Calculated properties

Crystal, Symmetry, Case, Functional, Remark, Result
Sc₂CoSi₂, P4/mbm, "(100) surface plane, film thickness 6.1 Å", r²SCAN, -, theoretical band gap 0.0 eV
Ba₂ScBiO₆, Fm-3m, "Hf_Bi center, 1 of 4 replaced", MS1, doubtful, total spin moment per cell 0.998 μ_B
VPd, P4/mmm, -, SevenNet-l3i5 (machine-learned potential), -, enthalpy of formation -0.2 eV per atom
Ca₂Au₂Al, -, "(100)-cut slab, ≈15-Å-thick layer with the outermost Au substituted by Hg, indices in the ordered crystal's lattice basis", r²SCAN, -, electronic density of states near the Fermi level (within about 0.2 eV) 0.570 states/eV per atom